DFT results

compound & symmetry & case & method & remark & surface energy [J/m²] \\
\hline
TiPt$_{2}$CuAl$_{2}$(110) slab & P2/m & thickness t = 7.5 Å & DFT (r2SCAN) & - & 1.23 \\
Sc$_{3}$GaO(110) slab & Cmcm & thickness t = 9.5 Å & DFT-PBEsol & - & 1.55 \\
Ti$_{3}$Ir(010) slab & Immm & thickness t = 6.6 Å & hybrid DFT (HSE06) & doubtful: it includes the strain energy of another functional's geometry & 2.34 \\
ScZrS(100) slab & P4/nmm & thickness t = 9.0 Å & hybrid DFT (HSE06) & doubtful: it includes the strain energy of another functional's geometry & 1.45 \\